Calculated properties

| Crystal | Space group | Functional | ε_2 at 0.5 eV excluding the intraband (Drude) term | ε_2 at 0.75 eV excluding the intraband (Drude) term | ε_2 at 1 eV excluding the intraband (Drude) term | ε_2 at 1.25 eV excluding the intraband (Drude) term | ε_2 at 1.5 eV excluding the intraband (Drude) term | ε_2 at 2 eV excluding the intraband (Drude) term |
|---|---|---|---|---|---|---|---|---|
| ScFeC2 | P4/nmm | r2SCAN meta-GGA | 30 | 21 | 27 | 32 | 25 | 18 |